amorphous SiO2 with 4.1 OH per nm², reaction O-H* + HfCp(NMe2)3 → O-Hf(C5H5)(NMe2)2* + HNMe2 (HfCp(NMe2)3 = (cyclopentadienyl)tris(dimethylamido)hafnium) at a full inhibitor layer of pivalic acid (bound by tBuCOOH + OH* → C5H9O2* + H2O; 2.8 per nm²), less one molecule per cell,, 1.45 nm² cell by HSE06-D3(BJ)//r²SCAN+rVV10 (remark: not checked against measurements; one patch of a glass that a learned potential made; the separated products may be too high; the slab has a lower form) -> reaction energy (from the separated reactants to the separated products) -0.80 eV
restructured a-HfO$_{2}$ with F after adsorption of 5.0 HF molecules per nm², surface area of 1.20 nm² per cell by rev-vdW-DF2//r²SCAN+rVV10 (remark: a rebuilt layer, which a real surface needn't reach; one patch of a glass that a learned potential made) -> shift of the vacuum level from the unmodified surface (against the potential deep in the slab) -0.11 eV